First-principles data

Task: estimate the HSE06 on r2SCAN geometries result for an H atom (neighbours Ga at 1.74 Å (which has 5 O), In at 1.90 Å (4 O); nearest O at 2.63 and 2.66 Å) at an O vacancy holding one H (charge -1; as H on metal; the missing O was bonded to 2 In and 1 Ga; nearest metals Ga at 1.8 Å, In at 2.0 Å, In at 2.4 Å, In at 3.4 Å and In at 3.5 Å) in amorphous In-Ga oxide (In:Ga = 2:1) (remark: such values missed their lab check, which had only other elements; a learned potential made the glass; it may ionize in a larger cell; metals trap two of the electrons, and in HSE06 such forms are almost never as stable as charge +1; includes a lasting rearrangement of the glass).
Answer: ²H QCC (C_Q) 0.059 MHz and asymmetry parameter η of the electric field gradient tensor 0.19